Simulation summary

r²SCAN predicts that the recoil ejection of SiF2 from the surface of initially clean Si(100)-p(2×2) (asymmetric dimers) with 8.5 F/nm² added (outward momentum normal to the surface imparted to the entire SiF₂ moiety, attached via 2 Si–Si bonds with its Si lying 1.49 Å beneath the topmost atom, 1.18 nm² simulation cell, 0 K) has a mean length of its Si-Si bonds to the surface (before the kick) of 2.34 Å, a mean Si-F bond length within the group (before the kick) of 1.60 Å and a total Bader charge of the group (before the kick) of -0.15 e.